Cd4ZnBe3S8 in P1
functional: r2SCAN+rVV10
formation energy: -0.95 eV/atom

BiS2 in P21/c
functional: r2SCAN+rVV10
formation energy: -0.32 eV/atom

MgBe2P2 in P-3m1
functional: r2SCAN+rVV10
formation energy: -0.58 eV/atom

EuZrSi2O7 in C2, neutral V_O, O-rich
functional: r²SCAN
formation energy: 6.03 eV

TiIrGa5 in P4/mmm
functional: r²SCAN
bulk modulus: 123 GPa

Ge16HF31 in P1
functional: r2SCAN+D4
formation energy: -2.11 eV/atom

Ba4HfBi4 in P-43n
functional: r2SCAN+rVV10
formation energy: -1.00 eV/atom

Sc2MoAl3 in R-3m
functional: r²SCAN
density: 4.08 g/cm³
energy above competing phases: -6 meV/atom
cohesive energy: 4.54 eV/atom
states at Fermi level: 0.52 per eV per atom

Cs2Mg2PtTiSb2O12 in P312
functional: r²SCAN
volume: 17.3 Å³/atom

NaTiVO4 in Pnma
functional: HSE06
calculated band gap: 2.10 eV

Nb3VO10 in C2/m
functional: r²SCAN
net magnetic moment: 0.00 μB/atom

Ti6Al2Sn2N3 in R-3m
functional: r²SCAN
density: 5.49 g/cm³
cohesive energy: 5.42 eV/atom
states at Fermi level: 0.515 per eV per atom

MnFe3Ga (12-3) surface in P21/m
functional: r²SCAN
work function: 3.78 eV

TmLu3Al8 in R3m
functional: r²SCAN
formation energy: -0.55 eV/atom

Ba3GeTe in Pnma
functional: r2SCAN+rVV10
net magnetic moment: 0.00 μB/atom

ζ-Nb4C3, no spin
functional: r²SCAN
calculated band gap: 0.00 eV